At the r2SCAN meta-GGA level, HoRhIn5 (space group P4/mmm) shows a shear modulus G of 38.8 GPa, an elastic modulus (E) of 100 GPa, a Poisson's ratio ν of 0.29, a mass density of 8.84 g/cm^3, a K of 80.7 GPa and an elastic anisotropy index Aᵁ of 0.09.

At the r2SCAN meta-GGA level, VMn$_{2}$As$_{4}$ (space group #12) shows a nearest-neighbour bond length d(Mn–As) of 2.45 angstrom and a nearest-neighbour bond length d(V–As) of 2.50 angstrom.

At the r2SCAN meta-GGA level, LaRh$_{3}$PtB (space group #191) shows a D(E$_{F}$) of 0.80 per eV per atom.

At the r2SCAN meta-GGA level, ScNi4Pd (space group F-43m) shows a nearest-neighbour Ni–Ni distance of 2.36 angstrom, a nearest-neighbour bond length d(Ni–Pd) of 2.78 angstrom and a nearest-neighbour bond length d(Sc–Ni) of 2.79 angstrom.

According to r2SCAN+rVV10, C20H20S2 (space group P-1) has a stiffness matrix element C$_{45}$ of 5.9 GPa, a stiffness matrix element C$_{46}$ of -4.7 GPa and a stiffness matrix element C$_{56}$ of -5.2 GPa.

At the HSE06 hybrid DFT level, RaWF$_{6}$ (space group #12) shows a calculated band gap of 2.21 eV.

According to r2SCAN meta-GGA, beta-Nd has an interband imaginary permittivity ε″ at 3 eV of 10 and an interband imaginary permittivity ε″ at 5 eV of 3.6.

At the r2SCAN+rVV10 level, LiSn$_{3}$I$_{8}$ (space group #166) shows a 400–700 nm absorption cross section per volume of a sphere in water in the small-particle limit of 3.1 μm²/μm³ and a 700–1350 nm absorption cross section per volume of a sphere in water in the small-particle limit of 1.7 μm²/μm³.

According to r2SCAN meta-GGA, Ca$_{2}$Pt$_{3}$AgSi$_{4}$ (space group #115) has a real dielectric function ε$_{1}$(633 nm) of -9.9 and an ε$_{2}$ at 633 nm of 11.

At the r2SCAN meta-GGA level, Gd$_{3}$SbO$_{3}$ (space group #12) shows a stiffness matrix element C$_{11}$ of 155 GPa, a stiffness matrix element C$_{12}$ of 76.9 GPa, a stiffness matrix element C$_{13}$ of 62.1 GPa, a stiffness matrix element C$_{22}$ of 190 GPa, a stiffness matrix element C$_{23}$ of 75.9 GPa and a stiffness matrix element C$_{33}$ of 146 GPa.

According to r2SCAN meta-GGA, Fe$_{4}$NiPt$_{3}$ (space group #12) has a magnetisation μ$_{0M}$ of 1.57 T and a spin polarization at the Fermi level of -57 %.

At the r2SCAN meta-GGA level, BiGaO$_{2}$S (space group #99) shows a m$_{e}$* (DOS) of 0.32 m_0, an effective density of states in the conduction band at 300 K of 4.6e+18 cm⁻³, an energy distance from the lowest conduction band to the next of 1.58 eV, a m$_{h}$ of 0.90 m_0, a hole density-of-states effective mass of 1.7 m_0 and an effective valence band density of states (300 K) of 5.7e+19 cm⁻³.

At the r2SCAN+rVV10 level, C$_{22}$H$_{22}$Cl$_{2}$CuN$_{2}$O$_{8}$S$_{2}$ (space group #2) shows a nearest-neighbour bond length d(H–C) of 1.08 angstrom, a nearest-neighbour bond length d(N–C) of 1.32 angstrom, a nearest-neighbour C–C distance of 1.37 angstrom, a nearest-neighbour bond length d(O–Cl) of 1.44 angstrom, a nearest-neighbour bond length d(C–S) of 1.76 angstrom and a nearest-neighbour bond length d(N–Cu) of 2.01 angstrom.

At the r2SCAN meta-GGA level, LaCu2Ga3 (space group P6/mmm) shows a volume of 17.3 Å³ per atom.

According to r2SCAN+U, NiCoGeO$_{4}$ (space group #74) has a mean Ni Bader volume of 8.4 Å^3, a mean Co Bader volume of 8.5 Å^3, a mean Ge Bader volume of 7.9 Å^3 and a mean O Bader volume of 11.6 Å^3.

According to r2SCAN+rVV10, La$_{6}$SeCl$_{8}$ (space group #148) has a L* value of 69, an a* (CIELAB colour) of -4, a color parameter b* of 5 and a CIELAB chroma C* of 6.